DFT results

Calculations on Zn substituting for Cu at the Σ5 (310)[001] symmetric tilt grain boundary in θ-CuAl2 (with 1.1 solute atoms per square nanometre) with r2SCAN (remark: not checked against measurements; may include another fault beside the boundary; the solute's site lies off the boundary plane) yield a segregation energy at the most favorable site relative to the corresponding bulk CuAl<sub>2</sub> site, negative if segregating of -0.02 eV.